{"formula": "wurtzite SiGe", "sg": "P63mc", "case": "+2.4% uniaxial strain along [11-20]", "xc": "DFT-PBEsol", "average volume per atom [Å³/atom]": 22}
{"formula": "ZrCoGe2 (zirconium cobalt germanide)", "sg": "Pmc2_1, No. 26", "xc": "DFT-PBEsol", "formation enthalpy [eV atom⁻¹]": -0.4}
{"formula": "HfSnO4 (hafnium tin oxide)", "sg": "P-3m1, No. 164", "case": "+1% equibiaxial strain in (0001)", "xc": "PBE+D3(BJ)", "unit-cell parameter a [Å]": 3.257, "unit-cell parameter c [Å]": 9.137, "crystallographic density D_x [g cm⁻³]": 7.146, "⟨d_NN⟩ [Å]": 2.118, "shortest Sn–X distance (X in the first shell) [Å]": 2.128, "longest Sn–X distance (X = first-shell neighbor) [Å]": 2.128}
{"formula": "fcc palladium monohydride", "xc": "AM05", "near-Fermi-level density of states (DOS, window half-width ≈ 0.2 eV) [states/eV per atom]": 0.240, "avg. Fermi velocity v_F [10⁵ m/s]": 7.593}
{"formula": "IrRu3O8 (iridium ruthenium oxide)", "sg": "Cmmm, No. 65", "xc": "MACE-MPA-0 (machine-learned potential)", "polycrystalline shear modulus in the Voigt-Reuss-Hill approximation [GPa]": 79.16, "VRH Young's modulus [GPa]": 214.1}
{"formula": "Co4NiSi10 (cobalt nickel silicide)", "sg": "R-3m, No. 166", "xc": "DFT-PBEsol", "near-Fermi-level density of states (DOS, window half-width ≈ 0.4 eV) [states/eV per atom]": 0.296}
{"formula": "MoCrNi2", "sg": "P4/mmm", "xc": "WC", "remark": "doubtful", "near-Fermi-level density of states (DOS, window half-width ≈ 0.2 eV) [states/eV per atom]": 1.179, "avg. Fermi velocity v_F [10⁵ m/s]": 2.893}
{"formula": "TiV2NbO8 (titanium vanadium niobium oxide)", "sg": "Pm, No. 6", "case": "under biaxial strain of +2% in the (010) plane, other dimensions fixed", "xc": "DFT-PBE", "theoretical energy gap [eV]": 0.0}
{"formula": "TiMoAl6 intermetallic", "sg": "C2/m, No. 12", "xc": "DFT-r2SCAN", "average volume per atom [Å³/atom]": 15}
{"formula": "Hg2BiBr", "sg": "R3m", "xc": "PBEsol+D3(BJ)", "near-Fermi-level density of states (DOS, window half-width ≈ 0.2 eV) [states/eV per atom]": 0.180, "avg. Fermi velocity v_F [10⁵ m/s]": 3.616}
{"formula": "rutile GeO2", "sg": "P42/mnm", "xc": "DFT-PBEsol", "crystallographic density D_x [g cm⁻³]": 6.157, "⟨d_NN⟩ [Å]": 1.883, "unit-cell parameter a [Å]": 4.424, "unit-cell parameter c [Å]": 2.883, "shortest interatomic distance involving Ge [Å]": 1.883, "experimental value": "density = 6.239 g/cm³ (α, tetragonal, 293 K), a = 4.4, c = 2.87 Å (C4 (rutile) type)"}
{"formula": "Al3P2As", "sg": "P3m1", "xc": "PBEsol+D3", "electron band mass [m0]": 0.32}
{"formula": "siderite (FeCO3)", "sg": "R-3c", "xc": "DFT-r2SCAN", "remark": "not the ground state", "net magnetic moment μ [Bohr magnetons per atom]": 0.0}
{"formula": "W3ReO12 (tungsten rhenium oxide)", "sg": "Im-3m, No. 229", "xc": "DFT-PBE", "formation enthalpy [eV atom⁻¹]": -2.0}
{"formula": "NiCuAl4 intermetallic", "sg": "Cmmm, No. 65", "xc": "DFT-PBE", "near-Fermi-level density of states (DOS, window half-width ≈ 0.2 eV) [states/eV per atom]": 0.347}
{"formula": "ordered GeS0.125Se0.875", "sg": "Pm, No. 6", "xc": "HSE06@PBE", "theoretical E_g^dir [eV]": 1.277}